Computed values

| crystal | symmetry | theory | real part of the dielectric function at 633 nm | absorptive part ε2 of the complex permittivity for 633 nm light |
|---|---|---|---|---|
| ZrSc₂YSb₂ | No. 107 | r2SCAN meta-GGA | 3.5 | 12 |
| C16H4AgCl4N8 | I41/a | r2SCAN+rVV10 | 2.2 | 4.6 |
| BaAg2GaTe4 | I-42m | r2SCAN+rVV10 | 8.6 | 3.1 |
| Nb2CrB2 | P4/mbm | r2SCAN meta-GGA | 6.8 | 27 |